Calculated properties

DFT-HSE06 gives a (100) film of PtCoSr₂O₆ (about 8 Å thick) a net moment of 0.37 μB per atom.

DFT (LDA) predicts that the Pt₃U (101̄0) surface [P6₃/mmc, no. 194] (9.8 Å film) has a net moment of 0.26 μB per atom.